Calculated properties

| Compound | Symmetry | System | Functional | Surface energy [J/m2] |
|---|---|---|---|---|
| orthorhombic SnO2 (010) surface | Pbca, orthorhombic | 9.7 Å thick layer | MACE-MPA-0 (machine-learned potential) | 1.19 |